{"compound": "a bilayer of ZrSSe (S-Zr-Se from the bottom) on GaSe with its upper layer shifted 5/12 of the cell's long diagonal from AbbA AcB stacking", "system": "sites lettered from the bottom, anions in capitals, strained to a common lattice, AbbA BaC is at 1/3", "method": "r²SCAN+rVV10", "remark": "not checked against measurements", "energy relative to AbbA BaC stacking [meV per unit cell]": 5.52, "interlayer spacing between the facing atomic planes [Å]": 3.256, "electrostatic potential step (vacuum above minus below) [mV]": -125.5}